Task: estimate the MACE-MPA-0 (machine-learned potential) result for rhombohedral LiAgSb<sub>2</sub>O<sub>6</sub> (R32, rhombohedral) (remark: without LO-TO splitting).
Answer: highest zone-center phonon 697 cm-1

Q: What does rVV10 give for scacchite (MnCl2) (R-3m) (remark: not the ground state; without LO-TO splitting)?
A: The highest zone-center phonon is 239 cm-1.
In experiments on it, the highest zone-centre phonon is 234.5 cm⁻¹ (298 K, A1g mode, Raman).